{"formula": "(0001) face of ruthenium with 25% of its hcp hollows filled by oxygen in a 2×2 superstructure", "case": "surface Ru atom (bonded to 9 Ru, and to 2 C of the adsorbate; 1.0 Å below the adsorbate-free surface's top heavy atom) beside intact adsorbed 1,3-dimethylimidazol-2-ylidene, coverage 0.99 per nm²", "xc": "PBEsol ΔSCF on r2SCAN+rVV10 geometries", "remark": "its lab check passed, but had no case like this; a bond of the surface opens", "Ru 3d5/2 XPS peak position on a Fermi-referenced binding-energy scale calibrated with one measured line [eV]": 279.89, "ΔEB(Ru 3d5/2) relative to the substrate line [eV]": -0.10}